Computed values

| crystal | space group | experiment | method | remark | energy of formation [eV per atom] |
|---|---|---|---|---|---|
| BeHg4S5 | P3m1 | - | PBEsol | - | -0.27 |
| In4LiY5 | P4/mmm, tetragonal | - | PET-OMat-S (machine-learned potential) | - | -0.41 |
| LaPd | Pnma, orthorhombic | LaPd (Cmcm): formation enthalpy = -150 kJ/mol (298 K, high temperature calorimetry) | PET-OMat-S (machine-learned potential) | - | -0.82 |
| AsCaRh | P42/mmc, tetragonal | - | PBEsol | - | -0.24 |
| S2Se | P63/mmc, hexagonal | - | RPA@r2SCAN | - | 0.57 |
| HfMnZn | I4mm, tetragonal | - | PET-OMat-S (machine-learned potential) | - | -0.07 |
| C3H9IGe | P21/m, monoclinic | - | SG4 | doubtful: it includes the strain energy of another functional's geometry | -0.19 |
| SSe7Sn3Ti | Pm, monoclinic | - | OFR2 | doubtful: it includes the strain energy of another functional's geometry | -0.59 |
| Al2In2Li4S5Se3 | P1, triclinic | - | PET-MAD-S 1.6+D3(BJ) (machine-learned potential) | - | -1.30 |
| Gd3OZr | P-4m2, tetragonal | - | HSE06 | - | -1.01 |
| GeTi5 | Cmmm, orthorhombic | - | MACE-MPA-0 (machine-learned potential) | doubtful: it relaxed to a cell whose proportions differ from the given one's by over 8% | -0.26 |
| ordered Zn0.25Hg0.75Te | Amm2, orthorhombic | - | optB88-vdW | doubtful: it includes the strain energy of another functional's geometry | -0.15 |
| Fe4Ga3Si | Im-3m, cubic | - | PBEsol | - | -0.25 |
| Mo2N2SiTi | P4mm, tetragonal | - | HSE06 | doubtful: it includes the strain energy of another functional's geometry | -0.19 |
| Ca3In2As4 | C2/m | - | r2SCAN | - | -0.93 |
| PdSSi | Pca21, orthorhombic | - | PET-OMat-S (machine-learned potential) | - | -0.50 |
| Au4Cu3Li | I4/mmm, tetragonal | - | HSE06 | - | -0.20 |
| Ca2Ir3Si | R-3m, rhombohedral | - | PBEsol | - | -0.62 |
| ordered Ta0.5Nb0.5Zn3 | P4/mmm, tetragonal | - | r2SCAN+rVV10 | - | -0.15 |
| MgHg2Zn2Se5 | R3m | - | PBEsol | - | -0.56 |
| AuCs4O2RbSe | P4/mmm, tetragonal | - | r2SCAN | - | -1.19 |
| Heusler Co2HfSn | Fm-3m, cubic | - | PBEsol | - | -0.40 |
| HfS2 | Fd-3m | - | rev-vdW-DF2 | - | -1.72 |
| Cd3Pb3S2Se4 | P3m1, trigonal | - | HSE06 | - | -0.55 |
| NaNbS2 | P-6m2, hexagonal | - | MS2 | - | -1.34 |
| AlCuFeTi | F-43m, cubic | - | PET-OMat-S (machine-learned potential) | - | -0.30 |
| AuMn2S4Sn | I-42m, tetragonal | - | MACE-MPA-0 (machine-learned potential) | - | -0.36 |
| Cu2MnO6S | R3, rhombohedral | - | PBEsol | doubtful | -0.77 |
| Sc4PtAu2Ga | R-3m | - | PET-OMat-S (machine-learned potential) | - | -0.87 |
| W2TiS2Se2Te2 | P3m1 | - | r2SCAN+D3(BJ) | - | -0.65 |
| BrRhTe | R3m, rhombohedral | - | HSE06 | doubtful: it includes the strain energy of another functional's geometry | -0.66 |
| AlIn3P3Sb | Pm, monoclinic | - | PET-OMAD-S (machine-learned potential) | - | -0.19 |